Simulation summary

We ran r2SCAN+D3(BJ) on a 2D form of BiSbSeTe₂ (C2/m, #12) (1 layer) and found that its mean distance to the nearest neighbour is 2.995 Å, its height between the outermost atoms is 7.189 Å, its lattice constant a is 4.235 Å and its lattice constant b is 7.349 Å.
We ran SevenNet-l3i5 (machine-learned potential) on RuCoGeSi (P21) (remark: without LO-TO splitting) and found that its highest zone-center phonon is 380 cm⁻¹.
When the NiPtRu₂(010) surface (C2/m, #12) (6.7 Å film) is calculated with DFT (PBE), the surface energy is 2.39 J/m².
When Al₄As₂PSb (Pm, #6) is calculated with DFT (PBE), the density is 3.499 g/cm³, the mean distance to the nearest neighbour is 2.462 Å, the lattice constant a is 6.722 Å, the lattice constant b is 4.089 Å, the lattice constant c is 7.088 Å and the β of the conventional cell is 90.00 °.
We ran DFT (PBEsol) on the (11-20) surface of BiSb (R3m) (8.9 Å film) and found that its surface energy is 0.38 J/m².
We ran r2SCAN meta-GGA on AgIr₃ (Pm3̄m, #221) and found that its density of states within about 0.4 eV of the Fermi level is 1.397 states/eV per atom.
We ran MS2 on Ca₃La₅Sr₆ (Pm, #6) and found that its density of states within about 0.4 eV of the Fermi level is 1.532 states/eV per atom.
We ran DFT (PBEsol) on a hafnium-for-antimony substitution in a sheet of BiGeSbTe₄ (1 in 4) (remark: doubtful) and found that its work function is 4.63 eV.